Simulation summary

Crystal; Space group; System; Method; Remark; Result
4H-SiC; -; Mg_Si–B_Si, kk configuration on Si sites, total magnetic moment 1 μ_B for q = -2 and 0 μ_B for q = -3, metastable configuration for q = -3; HISS; the pair isn't bound at some charges; "mass-weighted displacement ΔQ between the charge states (-2/-3) 0.79 amu^½ Å; largest displacement of an atom between the charge states (-2/-3) 0.08 Å"
alpha-Al₂O₃; No. 167; V_O–Ge_Al, spin-polarized, total moment 1 μB at charge state 0 and 0 μB at charge state -1; DD-r2SCAN; -; "mass-weighted displacement ΔQ between the charge states (0/-1) 1.89 amu^½ Å; largest displacement of an atom between the charge states (0/-1) 0.25 Å"